First-principles data

[r2SCAN on HSE06 geometries] alpha-quartz SiO₂, Si-site Ge (Ge_Si), charge -1, spin 1/2, about C1 symmetry, nucleus: O with 2 Si at 1.61 Å, 3.43 Å from the atom with the most spin (remark: a lower, rearranged state exists): e²qQ/h for ¹⁷O = -5.26 MHz, spin-up minus spin-down electron count in the atom's Voronoi cell = 0.020 electrons
[r2SCAN on HSE06 geometries] monoclinic HfO₂ (P2₁/c, No. 14), O-site N (N_O), charge +2, spin 1/2, on the O site with 3 Hf at a mean 2.08 Å, about C1 symmetry, nucleus: O with 1 N at 1.39 Å and 3 Hf at 2.26 to 2.28 Å, 1.39 Å from the atom with the most spin: e²qQ/h for ¹⁷O = -11.7 MHz, spin-up minus spin-down electron count in the atom's Voronoi cell = 0.116 electrons
[r2SCAN on HSE06 geometries] corundum (Al₂O₃), vacancy–H defect pair (V_Al–Hᵢ), charge 0, spin 1, about C1 symmetry, nucleus: O with 3 Al at 1.87 to 1.96 Å, 2.98 Å from the atom with the most spin (remark: the ground state is unsure): e²qQ/h for ¹⁷O = -11.1 MHz, spin-up minus spin-down electron count in the atom's Voronoi cell = 0.678 electrons
[r2SCAN on HSE06 geometries] ZnO, interstitial O (Oᵢ), charge +1, spin 1/2, about C1 symmetry, nucleus: O with 4 Zn at 1.92 to 1.99 Å, 2.82 Å from the atom with the most spin, mean of 2 alike: e²qQ/h for ¹⁷O = -0.76 MHz, spin-up minus spin-down electron count in the atom's Voronoi cell = 0.033 electrons
[DFT-HSE06] m-ZrO₂, O–O defect pair (Oᵢ–Oᵢ), charge +1, spin 1/2, about C1 symmetry, nucleus: O with 1 O at 1.36 Å and 3 Zr at 2.22 to 2.83 Å, part of the defect and with the most spin (remark: the sign means little, as η is near 1): e²qQ/h for ¹⁷O = 14.2 MHz, η_EFG = 0.90
[r2SCAN on HSE06 geometries] InGaZnO₄ (P2/m, No. 10), Ga–Zn defect pair (Ga_Zn–Zn_Ga), Ga and Zn ordered in rows, charge +1, spin 1/2, about C1 symmetry, nucleus: O with 3 Zn at 1.96 to 2.01 Å and 1 Ga at 2.01 Å, 2.59 Å from the atom with the most spin: e²qQ/h for ¹⁷O = -2.86 MHz, spin-up minus spin-down electron count in the atom's Voronoi cell = 0.121 electrons